compound; space group; method; colour CIELAB (L*); colour CIELAB (a*); colour CIELAB (b*); colour CIELAB (C*)
Sr-Pt-In compound SrPt2In5; Immm, #71; r2SCAN meta-GGA; 84; 1; 4; 4
Pt-Ag-Zn compound Pt2AgZn; R-3m, #166; r2SCAN meta-GGA; 80; 1; 10; 10
YRh2Sn; P63/mmc; r2SCAN meta-GGA; 80; 0.00; 5; 5
Cr-Ga compound Cr3Ga; Fm-3m, #225; r2SCAN meta-GGA; 73; 2; -6; 6